Calculated properties

## HfSeS (#12)
PBE+D3(BJ) results
ΔH_f: -1.5 eV per atom

## MnS₂ (#2), two-dimensional structure, 1 layer
DFT-LDA results
remark: doubtful: it includes the strain energy of another functional's geometry
ΔH_f: -0.7 eV per atom

## TaSiC₂ (#186)
DFT (PBE) results
ΔH_f: 0.0 eV per atom

## ordered Hf₀.₅Zr₀.₅Si₀.₅Ge₀.₅O₄ (#119)
DFT (PBE) results
ΔH_f: -2.9 eV per atom